r²SCAN on r²SCAN+rVV10 geometries predicts that a Cl atom (in Cl3Si; bonded to Si; one of 3 alike) of the adsorbed product of the step SiCl4 → SiCl3* + Cl* on bare Al(111) (coverage 0.91 per nm²) (remark: the product may have lower forms) has a ground-state Bader charge of Cl of -0.76 e, a Bader charge on core-ionised Cl, counting the hole's positive charge of -0.06 e and a change in adsorbate Bader electron population from the ground state to the core-hole state (overestimates electron transfer) of 0.47. r²SCAN+rVV10 gives the band of the O-H stretch of hydrogen-bonded OH bonded to two Zr (one mode per cell) at the reacting site after the step O-H* + HfCl4 → O-HfCl3* + HCl on hydroxylated (001)-oriented monoclinic ZrO2 surface with 7.5 × 10¹⁴ bridging OH/cm² (1.1 nm² cell) (remark: not checked against measurements; the product may have lower forms) an IR intensity per cell from the dynamic dipole normal to the surface of 2.1 km/mol. r²SCAN on HSE06 geometries predicts that the Bi–vacancy complex (BiSi–VSi) in silicon (charge 0, spin 1/2, about Cs symmetry, nucleus: Si with 4 Si at 2.36 Å, 3.83 Å from the atom with the most spin, mean of 2 alike) (remark: the ground state is unsure; may be spin-contaminated; the isotropic part lacks core polarization) has a ²⁹Si isotropic hyperfine coupling constant of -25.7 MHz and a ²⁹Si dipolar hyperfine coupling T (A∥ = a_iso + 2T) of -4.34 MHz. r²SCAN on r²SCAN+rVV10 geometries predicts that a surface Ge atom (bonded to 3 Ge, and to Si of the adsorbate; 0.5 Å below the adsorbate-free surface's top heavy atom) beside reacted SiI4 (split into I2Si (on Ge) and 2 × I (on Ge)) on unpassivated germanium (100) in the p(2×2) tilted-dimer structure (coverage 0.78 per nm²) (remark: other products may be lower) has a ground-state Bader charge of Ge of -0.08 e and a Bader charge on core-ionised Ge, counting the hole's positive charge of -0.47 e. r²SCAN+rVV10//rev-vdW-DF2 predicts that BH3 adsorbed on Pt(111) (remark: the same calculation in rev-vdW-DF2 missed its lab check on binding energies) has a harmonic free energy of adsorption at 10 Pa and 200 °C of -1.70 eV, a harmonic free energy of adsorption at 10 Pa and 300 °C of -1.46 eV and a harmonic free energy of adsorption at 10 Pa and 400 °C of -1.21 eV. optB88-vdW//rev-vdW-DF2 gives Sc(MeCp)3 adsorbed on Sc/Si-terminated ScSi(010) (axes c < a < b) (remark: the same calculation in rev-vdW-DF2 missed its lab check; an adsorbed state has a lower form, perhaps behind a barrier) an adsorption energy (negative values indicate binding) of -2.09 eV and a formation energy E_f with respect to solid scandium and gaseous CH4 and H2 of 13.90 eV. DFT (r2SCAN) gives Se substituting for O (SeO) in β-gallium oxide (on the O site with 4 Ga neighbours at a mean 2.01 Å, net spin 1 μB at charge +5 and 0 μB at charge +4) (remark: it has rearranged away from the named sites; one charge is never the lowest (negative U); an unsure charge correction; one charge would lose its carrier to a band; such values missed their lab check) an effective vibrational energy ħΩ of the charge +5 state along the +5/+4 configuration coordinate of 28 meV, a reorganisation energy λ for q = +4, starting at the q = +5 equilibrium geometry of 1.33 eV, a S (q = +4, from the q = +5 geometry) of 37, an effective vibrational energy ħΩ of the charge +4 state along the +5/+4 configuration coordinate of 31 meV and a PL FWHM (0 K, electron capture, initial charge +5) of 0.57 eV. transition-state theory on r²SCAN+rVV10 gives a single adsorbed nickel atom on (110)-oriented tantalum strained 3% in biaxial tension (remark: not checked against measurements; the program warned about an electronic state) a rate constant k_hop(25 °C) per path, easiest direction of 1600 s⁻¹, a rate constant k_hop(100 °C) per path, easiest direction of 110000 s⁻¹, a rate constant k_hop(250 °C) per path, easiest direction of 1.2e+07 s⁻¹ and a rate constant k_hop(400 °C) per path, easiest direction of 1.7e+08 s⁻¹. r²SCAN on r²SCAN+rVV10 geometries predicts that a surface Si atom (bonded to 3 O, and to O of the adsorbate; 1.2 Å below the adsorbate-free surface's top heavy atom) beside adsorbed atomic O on α-quartz SiO2(10-10) with 7.6 vicinal ≡Si-OH per nm² (coverage 0.76 per nm²) (remark: at best metastable, as a reacted form is lower; a bond of the surface opens) has a ground-state Bader charge of Si of 3.22 e and a Bader charge on core-ionised Si, counting the hole's positive charge of 3.47 e. r²SCAN on HSE06 geometries gives W substituting for Hf (WHf) in hafnium oxide (space group Pca2_1) (charge -3, spin 1/2, about C1 symmetry, nucleus: Hf with 7 O at 2.04 to 2.51 Å, 2.94 Å from the atom with the most spin) (remark: the electron may be partly the host's own) a Voronoi spin population of the atom of -0.015 electrons. DFT (r2SCAN) predicts that (Mg, Ti) co-doped layered hexagonal AlN with 16.7% Mg and 16.7% Ti on the cation sites, layers held flat (clamped to the wurtzite phase's (0001) plane at +3% biaxial strain, one quasi-random Al32Mg8Ti8N48 cell) (remark: not checked against measurements) has a lattice parameter a of 3.285 angstrom and a c-axis lattice parameter of 4.289 angstrom. r²SCAN on HSE06 geometries predicts that Hf on Al's site next to Hf on Al's site in alpha-Al2O3 (space group R-3c) (charge -1, spin 1/2, about Ci symmetry, nucleus: O with 3 Al at 1.83 to 1.97 Å and 1 Hf at 2.07 Å, 2.07 Å from the atom with the most spin, mean of 2 alike) has a CQ(¹⁷O) of 2.61 MHz and a Voronoi spin population of the atom of 0.041 electrons. PBEsol on HSE06 geometries gives the Li–W complex (LiZn–WIn) in IGZO (space group P2/m) (Ga and Zn ordered in rows, charge 0, spin 1, on the In site with 6 O at a mean 2.19 Å, about C1 symmetry, nucleus: W with 6 O at 1.98 to 2.13 Å, part of the defect and with the most spin) (remark: sensitive to the k-mesh) a Voronoi spin population of the atom of 1.302 electrons. rev-vdW-DF2 gives F atom adsorbed on the Hf/N-terminated (100) surface of HfN (remark: this method missed its lab check on binding energies) a harmonic free energy of adsorption at 10 Pa and 200 °C of -5.32 eV, a harmonic free energy of adsorption at 10 Pa and 300 °C of -5.11 eV and a harmonic free energy of adsorption at 10 Pa and 400 °C of -4.90 eV. r²SCAN with semicore states predicts that an O atom (bonded to 2 In and 1 Ga at 1.82 to 2.19 Å) in non-crystalline In–Ga–Zn oxide with [In]:[Ga]:[Zn] = 1:2:1 (defect-free, quenched sample 8) (remark: such values missed their lab check; a learned potential made the glass) has a ¹⁷O NMR quadrupolar coupling parameter C_Q of 5.28 MHz. rev-vdW-DF2 predicts that an ordered monolayer of the sulfonic acid C10H5F17O3S (R-SO3H → RSO3* + ½ H2, R = 1H,1H,2H,2H-perfluorodecyl) on bare (110)-oriented RuAl surface (2.28 molecules per nm², 2 per cell) (remark: this kind of calculation missed its lab check; r2SCAN+rVV10's magnetism here may be an artefact; such changes were mostly too negative) has a work function difference (coated minus uncoated) of -0.29 eV. DFT (r2SCAN) predicts that Rh at the Cu(111)/TiN(111) coincidence interface with N-terminated TiN (one solute atom per 0.66 nm², matched at 4:3 surface cells, rotated by 30°, TiN strained by -2.4% and -2.4%) (remark: not checked against measurements; an idealized interface, with no sites tried inside the TiN) has a free-surface segregation energy, solute on the TiN fracture surface, referenced to a substitutional site in bulk copper (negative if bound) of 0.78 eV. DFT (r2SCAN) predicts that Si substituting for N (SiN) in gallium nitride (neutral, 1 unpaired electron) has a smallest eigenvalue of the on-site force-constant matrix of Si of 14.3 eV/Å², a Si self-force constant in the principal direction of intermediate stiffness of 18.3 eV/Å² and an on-site IFC of Si (stiffest axis) of 22.0 eV/Å². PBE0-D3(BJ)/SMD//B3LYP-D4 predicts that the aqueous-phase H2O2/NH3 oxidation of the Si–Si bond in a Si(SiH3)2F-SiH3 cluster representing silicon (3 further explicit waters, etchant at 1 mol/L, its parts already together, multistep oxidation) (remark: this method missed its lab check; the change with temperature is unreliable) has a base-10 logarithm of the per-bond Eyring rate in s⁻¹ at 80 °C and a pre-associated etchant concentration of 1 mol L⁻¹ of 7.1. DD-PBE0 on HSE06 geometries predicts that the Sr–vacancy complex (SrHf–VO) in HZO (space group Pc) (polar orthorhombic phase, Hf and Zr in alternate (001) planes, charge -1, spin 1/2, on the O site with 2 Hf and 1 Zr at a mean 2.11 Å, about C1 symmetry, nucleus: Hf with 6 O at 2.03 to 2.22 Å, 3.59 Å from the atom with the most spin) (remark: the isotropic part lacks core polarization) has an A_iso(¹⁷⁷Hf) of 69.4 MHz and a ¹⁷⁷Hf anisotropic hyperfine parameter b (A∥ = a + 2b) of 9.21 MHz. B3LYP-D4/C-PCM gives the second transition state (TS2) on the pathway in which OH⁻ attacks Si(OH)F2-OSiH3 (a cluster representing SiO2) in water and breaks its Si–O bond (2 further explicit waters, etchant at 1 mol/L, associative path; at this point: Si-O breaks) a Si(central)–O(leaving) bond length of 2.534 angstrom and an abs(ν_imag) of 126 cm⁻¹. HSE06-D3(BJ)//r²SCAN+rVV10 predicts that the reaction N-H* + N-Ga(NH2)2* → (N)2Ga(NH2)* + NH3 (condensation; following N-H* + GaMe3 → N-GaMe2* + CH4 and then N-GaMe2* + NH3 → N-GaMe(NH2)* + CH4 and then N-GaMe(NH2)* + NH3 → N-Ga(NH2)2* + CH4; the grafted Ga is bonded to one N and one NH2 of the surface) on β-Si3N4(0001) slab with 6.0 NH2 and 6.0 NH surface sites per nm² (1.50 nm² cell) (remark: not checked against measurements) has a reaction energy ΔE with the products at infinite separation of 0.98 eV, a ΔE_rxn to the separated products at the best site found of 0.43 eV, a surface reaction energy before desorption of the gaseous product of 0.12 eV and a volatile by-product desorption energy of 0.86 eV. BEEF-vdW on rev-vdW-DF2 geometries predicts that an ordered monolayer of the alcohol C4H10O (R-OH → RO* + ½ H2, R = butyl) on pristine Ag(111) (5.56 molecules per nm², 2 per cell) (remark: not checked against measurements) has a reaction energy per molecule relative to the uncoated surface and gas-phase molecules (negative = favorable) of 0.39 eV and a substrate work function before coating of 4.65 eV. r²SCAN+rVV10 on rescaled r²SCAN geometries gives I trapped at a vacancy of Ni in NiAl (space group Pm-3m) (I next to 8 Al and 6 Ni, including the vacancy's formation, I taken from HI with release of H2, removed Ni referred to the pure element) (remark: not checked against measurements) a solution energy without ZPE correction of 6.69 eV and an E_sol incl. r2SCAN ZPE of 6.71 eV.